monoclinic (P21/c) ZrO2 with Ho on 6.25% of the cation sites and compensating vacancies on 1.56% of the O sites, stress-free, one quasi-random Zr30Ho2O63 cell by r2SCAN+rVV10 → effective coordination number of Ho 6.8, mean bond length of Ho 2.271 Å, effective coordination number of Zr 6.6, mean bond length of Zr 2.138 Å, effective coordination number of O 3.4, mean bond length of O 2.145 Å
clean Cu(100), ordered monolayer of the carboxylic acid C13H10O2 (R-COOH → RCOO* + ½ H2, R = biphenyl-4-yl), 3.94 × 10¹⁴ molecules/cm², 2 per cell by rev-vdW-DF2 → mean number of bonds to the surface 3 per molecule, mean bond length from the molecule's O to the surface's Cu 2.08 Å
gas-phase ion-pair formation e⁻ + Si(NH2)(NMe2) → Si(NH2)⁻ + NMe2⁺ (rearranged) + e⁻ by ωB97M-V//ωB97X-D3(BJ) (remark: not checked against measurements; a ground state's spin is unsure) → thermochemical threshold energy at 0 K 9.61 eV
bare amorphous HfO2, surface O atom (bonded to H and 2 Hf; 0.4 Å below the adsorbate-free surface's top heavy atom) beside reacted MeOH (split into CH3O (on Hf) and H (on O)), coverage 0.84 per nm² by r2SCAN on r2SCAN+rVV10 geometries (remark: one small patch, and a learned potential made the glass; other products may be lower) → Bader charge of O (ground state) -1.31 e, Bader charge of O (with the core hole, counting its charge) -0.78 e
InAl7N8 (space group Cm), Pt on In's site, an ordered alloy by r2SCAN with HSE06 band edges (remark: spin-orbit coupling matters here, and is left out; less sure for a partly filled d or f shell; the host's gap may be too narrow) → transition level above valence band (+2/+1) 0.89 eV, transition level below conduction band (+2/+1) 3.64 eV, transition level above valence band (+1/0) 1.66 eV, transition level below conduction band (+1/0) 2.87 eV, transition level above valence band (0/-1) 2.87 eV, transition level below conduction band (0/-1) 1.66 eV
3C-carborundum (space group F-43m), Fe substitutional on Si, total magnetization (μB): 3 for q = +1, 4 for q = 0 by HISS (remark: such values missed their lab check) → relaxation energy (charge +1, from the geometry of charge 0) 0.30 eV, Huang Rhys factor (charge +1, from the geometry of charge 0) 4.6, effective phonon energy (charge +1, along the +1/0 configuration coordinate) 57 meV, relaxation energy (charge 0, from the geometry of charge +1) 0.34 eV, Huang Rhys factor (charge 0, from the geometry of charge +1) 4.8, effective phonon energy (charge 0, along the +1/0 configuration coordinate) 62 meV
bare (1-102) surface of α-Al2O3, ordered monolayer of the alcohol C10H5F17O (R-OH → RO* + H*, R = 1H,1H,2H,2H-perfluorodecyl, H* on a surface anion), 2.05 × 10¹⁴ molecules/cm², 1 per cell by rev-vdW-DF2 (remark: this kind of calculation missed its lab check; such tilts were far too large) → tilt of the tails from the surface normal 60 degrees
clean Si(111)-2×2 with adatoms, band of the antisymmetric Si-Cl stretch of Cl bonded to Si (one mode per cell) at the reacting site after the step SiH2Cl2(g) → SiHCl2* + H* (at an adatom and the nearest rest atom (bare Si and bare Si)), 1.5 nm² cell by r2SCAN+rVV10 (remark: not checked against measurements; the product may have lower forms) → infrared intensity (per cell, field normal to the surface) 1.1 km/mol
clean Ge(111)-2×2 with adatoms, reaction GeH3CH3(g) → GeH2CH3* + H* (dissociative adsorption; GeH2CH3 goes to the Ge rest atom and H to the Ge adatom) at an adatom and the nearest rest atom (bare Ge and bare Ge), 1.66 nm² cell by rev-vdW-DF2//r2SCAN+rVV10 (remark: not checked against measurements) → adsorption energy before reaction (negative if bound) -0.29 eV, reaction energy (from the separated reactants to the product) -0.77 eV
surface reaction CCCHC(C)O* → CHCC* + CCO* on η2 CuAl(001) (Al/Cu termination, b < c < a setting) by rev-vdW-DF2 (remark: this method missed its lab check; the surface itself rearranges; a much lower path may exist) → activation barrier from the adsorbed reactant 1.50 eV
molybdenum monophosphide (MoP) (space group P-6m2), Mg substitutional on Mo by optB86b-vdW on r2SCAN geometries (remark: not checked against measurements) → solution energy (against bulk Mg and bulk Mo) 1.55 eV
a-InGaZnO (In:Ga:Zn = 5:1:3), O atom (bonded to 4 In; 3.61 Å from the defect) at an O vacancy holding one H (charge -1; as H on metal; the missing O was bonded to 2 In and 2 Zn; nearest metals In at 1.7 Å, In at 2.0 Å, Zn at 2.3 Å, Zn at 2.9 Å and Ga at 3.6 Å) by r²SCAN (remark: such values missed their lab check; a learned potential made the glass; it may ionize in a larger cell; metals trap two of the electrons, and in HSE06 such forms are almost never as stable as charge +1; the sign means little, as η is near 1) → quadrupole coupling C_Q of ¹⁷O 2.20 MHz, field-gradient asymmetry η 0.95
ordered ZnSe0.25S0.75 (space group P-43m), Ni interstitial defect, ordered phase of the alloy by r2SCAN with HSE06 band edges (remark: a lower state may be missing; such peaks were too low in GaN) → emission peak if radiative (hole capture at charge 0) 1.18 eV
pentatitanium trisilicide (Ti5Si3) (space group P63/mcm), diffusion of interstitial H, highest saddle point along the three-dimensional migration path, H adjacent to 2 Si and 4 Ti by r²SCAN → shortest H-Si distance 1.73 Å, shortest H-Ti distance 2.09 Å, distance of H from the nearest ideal Si site 1.51 Å, length of H's hop 0.61 Å
a-InGaZnO (In:Ga:Zn = 1:1:2), O atom (bonded to 2 Ga and 1 Zn; 3.54 Å from the defect) at an O vacancy (charge +2; the missing O was bonded to 1 Ga and 3 Zn; nearest metals Zn at 2.1 Å, Zn at 2.3 Å, Ga at 2.9 Å, Zn at 2.9 Å and Zn at 3.4 Å) by LAK on r2SCAN geometries (remark: such values missed their lab check; a learned potential made the glass) → quadrupole coupling C_Q of ¹⁷O 4.38 MHz
glassy In2O3, O atom (bonded to 3 In; 3.90 Å from the defect) at two interstitial H from a split H2 (charge 0; as one H on metal and a hydroxyl; the metals nearest to either H are In at 1.7 Å, In at 2.7 Å, In at 2.8 Å, In at 2.9 Å and In at 3.2 Å) by HSE06 on r2SCAN geometries (remark: such values missed their lab check; a learned potential made the glass; includes a lasting rearrangement of the glass) → quadrupole coupling C_Q of ¹⁷O 6.36 MHz